Formula & Method & Remark & Result \\
\hline
hexagonal C(0001) on top of orthorhombic AlGaN2(010) [wurtzite (10-10)] & r2SCAN+rVV10 & this method failed a lab check: work of separation & work of separation 0.40 J/m² \\
TiAl(101) on In2O3(110) (bixbyite structure) & r2SCAN+rVV10 & the interface didn't stay intact; this method failed its lab check & work of separation 3.12 J/m²; work of adhesion (at most twice the metal's surface energy) 3.12 J/m²; contact angle 58 degrees \\